Calculated properties

* beta-Si3N4 (0001) surface bearing 6.0 NH2 and 6.0 NH per nm², etch step (*N)2(*NH)Si(NH2) + HF(g) + HF(g) → (*N)2(*NH)SiF + HF(g) + NH3(g) (HF replacing NH2, with a second HF as the proton's relay), surface unit cell of 1.50 nm²: ωB97M-V//r2SCAN+rVV10 with a CCSD(T) cluster correction (remark: not checked against measurements; a proton is already shared or passed in the adsorbed state) co-adsorption energy of both molecules before reaction (negative if bound) -1.30 eV
* α-cristobalite SiO2(101) with 4.9 ≡Si-OH per nm² (one OH per surface Si bearing it), etch step (*O)2SiF2 + HF(g) + NH3(g) → (*O)SiF3 + *OH + NH3(g) (HF breaking the Si-O back bond, with NH3 as the proton's relay; once the site has reacted with 1 HF), surface unit cell of 1.63 nm²: RPBE//r2SCAN+rVV10 (remark: not checked against measurements; a proton is already shared or passed in the adsorbed state) co-adsorption energy of both molecules before reaction (negative if bound) -0.92 eV
* H-terminated Ge(111) (one H per surface Ge atom), etch step (*Ge)SiH2F + HF(g) + H2O(g) → *GeH + H2O(g) + SiH2F2(g) (HF breaking the last Si-Ge back bond, with H2O as the proton's relay), 1.25 nm² supercell: rev-vdW-DF2//r2SCAN+rVV10 (remark: not checked against measurements) co-adsorption energy of the two reactant molecules (negative if bound) -0.71 eV, ΔE (separated reactants → separated products) -1.03 eV, final-state energy relative to the separated reactants (products still adsorbed) -1.41 eV, ΔE_des for removal of both gas-phase products 0.38 eV